Simulation summary

compound	space group	method	remark	m_e* [m_0]
In3YSb2S6	Cm, #8	rMS-RPBEl	doubtful	0.43
K2HfF4Br2	C2/m, #12	r2SCAN+SOC	doubtful	1.82
rubidium potassium telluride (RbKTe)	P4/nmm, #129	GGA-PBEsol	-	0.25
MgAg2SiS4	I-4, #82	r²SCAN	-	0.25
ordered Ba0.5Sr0.5ZrO3	Imm2, #44	MS2	-	0.64
Pb3HgSTe3	R3m, #160	HLE17	-	0.25
LaLiOSe	P4/nmm, #129	r²SCAN	-	0.52
barium strontium arsenide (BaSr2As2)	P-3m1, #164	GGA-PBEsol	-	0.63